| Formula | Symmetry | Case | Method | Atomic volume [Å^3/atom] |
|---|---|---|---|---|
| tetragonal AlGeTaO6 | P42nm | +1% [001] uniaxial strain | GGA-PBEsol | 10.1 |
| monoclinic C14H8S2 | P21/c | at 4 GPa | r²SCAN+D3(BJ) | 9.1 |
| orthorhombic VClBr3 | Pmn21 | at 2 GPa | r²SCAN+D3(BJ) | 27.8 |
| rhombohedral In2CoFe4 | R-3m | -1.5% [0001] uniaxial strain | PET-OMat-S (machine-learned potential) | 13.9 |